Computed values

One He atom in TiSi2O6 glass (at one cell's bottleneck, in a ring of 2 Ti, 4 Si and 6 O atoms, centred 2 Å from the nearest atom of the undisturbed glass, closest contact He to O 2.32 Å, at the transition state) was studied in r²SCAN+rVV10 (remark: a learned potential made the glass), where its highest harmonic vibrational wavenumber of the guest in the rigid glass equals 460 cm⁻¹ and its 2nd highest harmonic eigenfrequency of the guest with the glass immobilised equals 210 cm⁻¹.
One CO molecule in amorphous GeSe2 (at one cell's lowest site, centred 1.74 Å from the nearest atom of the undisturbed glass, closest contact C to Se 3.22 Å, at rest) was studied in r²SCAN+rVV10 (remark: a learned potential made the glass; counted from a lower form of the glass), where its highest harmonic vibrational wavenumber of the guest in the rigid glass equals 2150 cm⁻¹, its 2nd highest harmonic eigenfrequency of the guest with the glass immobilised equals 150 cm⁻¹, its 3rd highest harmonic vibrational wavenumber of the guest in the rigid glass equals 130 cm⁻¹, its 4th highest harmonic normal-mode frequency of the gas species with the glass network fixed equals 100 cm⁻¹, its 5th highest harmonic normal-mode frequency of the gas species with the glass network fixed equals 60 cm⁻¹ and its 6th highest harmonic normal-mode frequency of the gas species with the glass network fixed equals 50 cm⁻¹.